Computed values

HISS gives a (001) slab of Ni2PtF8 (~8 Å thick, indexed on the ordered crystal's axes, outermost F replaced by Cl) a calculated band-gap energy of 4.00 eV.
HISS gives a neutral vacant Ti site in TiCrAl6 [P4/mmm] (periodic cell with 32 atoms) an electronic DOS in a window of about ±0.4 eV centered on the Fermi energy of 0.286 states/eV per atom, a spin polarisation in the vicinity of the Fermi level of -28.02 %, a M_tot per cell of 11.87 μ_B and a largest local spin magnetic moment μ_spin of 3.540 μ_B.